formula	symmetry	system	functional	remark	result
hydroxylated monoclinic HfO2(001), with 7.6 bridging OH per nm²	-	F atom (bonded to C, and to Hf of the surface) of intact adsorbed hexafluoroacetylacetone (enol), coverage 0.95 per nm²	PBEsol ΔSCF on r²SCAN+rVV10 geometries	not checked against measurements; at best metastable, as a reacted form is lower	F 1s binding energy shift relative to F bonded to C in gas-phase hexafluoroacetylacetone (1.32 Å from its heavy neighbor) -0.89 eV
α-Al2O3	R-3c	F on O's site next to Y on Al's site, charge +1, atom: F with 3 Al at 1.93 to 2.20 Å and 1 Y at 2.39 Å, part of the defect	r²SCAN ΔSCF	such values missed their lab check, which had only other elements	ΔEB(F 1s) relative to F_O (q = +1) -0.24 eV; initial-state contribution to the F 1s core-level shift relative to substitutional F on the O site in charge state +1 -0.22 eV; final-state screening term in ΔEB(F 1s) relative to F_O(q = +1) -0.02 eV